We ran DFT (LDA) on trigonal GeSi<sub>3</sub>C<sub>3</sub>Sn in P3m1, no. 156 and found that its DOS near E<sub>F</sub> (about ±0.2 eV) is 0.224 states/eV per atom.
We ran revPBE on tetragonal ZrSiGe<sub>2</sub> in P-4m2, no. 115 and found that its DOS near E<sub>F</sub> (about ±0.2 eV) is 0.510 states/eV per atom and its mean carrier speed at the Fermi energy is 2.936 10⁵ m/s.
We ran DFT-PBEsol on tetragonal ReMoO<sub>6</sub> in P4mm, no. 99 and found that its DOS near E<sub>F</sub> (about ±0.2 eV) is 0.165 states/eV per atom, its shear modulus (VRH average) is 104.0 GPa, its E<sub>Hill</sub> is 269.4 GPa, its elastic stiffness coefficient c<sub>11</sub> is 365.4 GPa, its elastic stiffness coefficient c<sub>12</sub> is 233.6 GPa and its elastic stiffness coefficient c<sub>13</sub> is 114.3 GPa.
When tetragonal MnAu<sub>2</sub> in I4/mmm, no. 139 is calculated with DFT-r2SCAN, the DOS near E<sub>F</sub> (about ±0.2 eV) is 0.291 states/eV per atom, the mean carrier speed at the Fermi energy is 9.069 10⁵ m/s, the spin polarization around the Fermi energy is -6.47 % and the largest single-site spin moment (m<sub>max</sub>) is 4.078 μB. Experiment gives it an ordered moment of 3.04 μB (tetragonal, for Mn, 290 K).
When tetragonal Sn<sub>2</sub>GeC in P-4m2, no. 115 is calculated with rSCAN (remark: doubtful), the DOS near E<sub>F</sub> (about ±0.2 eV) is 0.093 states/eV per atom.
We ran DFT (LDA) on orthorhombic CrW<sub>3</sub>C<sub>2</sub>N<sub>2</sub> in Fmm2, no. 42 (+2.4% biaxial strain parallel to (001)) and found that its DOS near E<sub>F</sub> (about ±0.2 eV) is 0.407 states/eV per atom.
We ran LAK on hexagonal Ru<sub>2</sub>P<sub>3</sub> in P6<sub>3</sub>/mmc, no. 194 and found that its DOS near E<sub>F</sub> (about ±0.2 eV) is 0.579 states/eV per atom.
When rhombohedral AlBAsSb in R3m, no. 160 (pressurized to 1 GPa) is calculated with DFT-PBEsol, the DOS near E<sub>F</sub> (about ±0.2 eV) is 0.313 states/eV per atom.
When Zr2Rh4AlSb in R-3m (-2% biaxial strain in the (0001) plane) is calculated with DFT-PBEsol, the DOS near E<sub>F</sub> (about ±0.2 eV) is 0.358 states/eV per atom, the elastic strain energy is 11.29 meV/atom and the mean in-plane stress σ<sub>∥</sub> (positive = tensile) is -5.694 GPa.
We ran DFT-PBE on CoPt2NiSi4 in Pm (-3% uniaxial strain along [001]) and found that its DOS near E<sub>F</sub> (about ±0.2 eV) is 0.273 states/eV per atom, its elastic strain energy is 7.927 meV/atom and its axial stress under uniaxial loading (tensile positive) is -6.020 GPa.
When cubic Sr<sub>2</sub>MgReO<sub>6</sub> in Fm-3m, no. 225 (+6.75% [001]/[110] shear strain) is calculated with DFT-PBE, the DOS near E<sub>F</sub> (about ±0.2 eV) is 0.359 states/eV per atom, the spin polarization around the Fermi energy is 75.26 %, the largest single-site spin moment (m<sub>max</sub>) is 0.420 μB, the elastic strain energy is 14.03 meV/atom and the σ<sub>shear</sub> is 5.282 GPa.
We ran DFT (LDA) on tetragonal AsGa<sub>2</sub>AlN<sub>4</sub> in P-42m, no. 111 and found that its DOS near E<sub>F</sub> (about ±0.2 eV) is 0.155 states/eV per atom.
We ran rSCAN on hexagonal WMoN<sub>2</sub> in P6<sub>3</sub>/mmc, no. 194 and found that its DOS near E<sub>F</sub> (about ±0.2 eV) is 0.334 states/eV per atom.
When monoclinic MgMo<sub>4</sub>Al in C2/m, no. 12 (-1.2% biaxial strain parallel to (001)) is calculated with PBE+SOC, the DOS near E<sub>F</sub> (about ±0.2 eV) is 0.789 states/eV per atom.
We ran DFT (LDA) on hexagonal MoHfTe<sub>4</sub> in P-6m2, no. 187 (fixed MoReTe<sub>4</sub> cell) and found that its DOS near E<sub>F</sub> (about ±0.2 eV) is 0.358 states/eV per atom.
We ran DFT-PBEsol on a sheet of NbSnSe4 and found that its DOS near E<sub>F</sub> (about ±0.2 eV) is 0.432 states/eV per atom.